{"compound": "Sr-doped polar orthorhombic Hf0.5Zr0.5O2 (Pca2₁) with Sr on 6.25% of cation sites and charge-compensating vacancies on 3.12% of O sites", "system": "(111) layer under equibiaxial strain of 0%, one Hf15Zr15Sr2O62 special quasi-random cell, domain-wall-free polarization reversal through the tetragonal phase", "method": "HSE06 on r2SCAN+rVV10 geometries", "remark": "not checked against measurements; the tetragonal structure is distorted; the reversed state isn't stable", "ΔE‡ to reach the t phase [meV per formula unit]": 34.3}
{"compound": "α-cristobalite SiO2(101) with 4.9 single silanols per nm²", "system": "band of the O-H stretch of OH bonded to Hf (2 modes per cell) at the reacting site before the step O-Hf(NEtMe)(OH)2* + H2O → O-Hf(OH)3* + HNEtMe (earlier: Hf(NEtMe)4 binds at O-H and loses NEtMe as HNEtMe, then H2O replaces the grafted group's NEtMe with OH, releasing HNEtMe (twice)), 1.6 nm² cell", "method": "DFT-PBEsol", "mean length of the bonds involved in the stretch [Å]": 0.971}
{"compound": "RuO4 adsorbed on bare Pd(111)", "system": "coverage 0.95 per nm², intact", "method": "r2SCAN+rVV10", "adsorbate charge state from Bader charge analysis (net charge, electron gain negative) [e]": -0.81, "adsorbate-induced work-function shift, Δφ [eV]": 0.60}
{"compound": "pristine RuAl(110)", "system": "ordered monolayer of the thiol C6HF5S (R-SH → RS* + ½ H2, R = pentafluorophenyl), areal density 3.99 nm⁻², 2-molecule supercell", "method": "r2SCAN+rVV10 on rev-vdW-DF2 geometries", "remark": "not checked against measurements; r2SCAN+rVV10's magnetism here may be an artefact; a packing with broken molecules is lower, so the layer may not last", "grafting energy per molecule from the vapour onto the ungrafted surface (favourable when negative) [eV]": -2.44}
{"compound": "GaP", "space_group": "F-43m", "system": "interstitial Ni at the P core of the perfect 60° dislocation, Burgers vector 1/2⟨110⟩, line along ⟨110⟩, glide plane (111), core structure: glide set, with a 5/7 ring and a single period, one defect per 15.4 Å of line", "method": "HSE06 on r2SCAN geometries", "remark": "the same calculation in r2SCAN missed its lab check in Si", "dislocation binding energy of the defect with charge 0, positive if attractive [eV]": 1.34}
{"compound": "a-In–Ga–Zn–O with cation ratio In:Ga:Zn = 1:4:1", "system": "O atom (of a hydroxyl; neighbours Ga at 1.89 Å (which has 3 O), In at 2.22 Å (6 O); H at 0.983 Å; 0.98 Å from the defect) at an O vacancy holding two H (charge +2; as one H on metal and a hydroxyl; the missing O was bonded to 3 Ga; nearest metals Ga at 1.5 Å, Zn at 2.9 Å, Ga at 3.0 Å, Ga at 3.0 Å and Ga at 3.0 Å)", "method": "r2SCAN ΔSCF", "remark": "a learned potential made the glass; includes a lasting rearrangement of the glass; without the cell's charged background, about 0.2 eV higher per unit of positive charge", "core-electron binding energy shift ΔCEBE of O 1s from the O mean in the defect-free film [eV]": 0.89}
{"compound": "LaCl3 bulk phase", "space_group": "P63/m", "system": "etch reaction LaCl3(s) + PF3(g) → LaCl3(PF3)(g)", "method": "RPBE//r2SCAN+rVV10", "remark": "only r2SCAN+rVV10 has a lab check's verdict", "overall reaction energy per atom removed [eV]": 1.40}
{"compound": "gas-phase ligand exchange Ta((CH3)3CN)(N(CH3)2)3 + SiH2Cl2 → Ta((CH3)3CN)(N(CH3)2)2Cl + SiH2ClN(CH3)2", "method": "ωB97X-D3(BJ)", "r(Ta–N) of the reacting bond in the first reactant [Å]": 2.00, "MBO of the reacting Ta–N bond in reactant 1": 1.06, "Hirshfeld partial charge on the Ta atom of the first reactant [e]": 0.67, "length of the silicon–chlorine bond that reacts in the second reactant [Å]": 2.04, "Si-Cl Mayer BO (reacting bond, reactant 2)": 1.18, "Hirshfeld partial charge on the Si atom of the second reactant [e]": 0.35}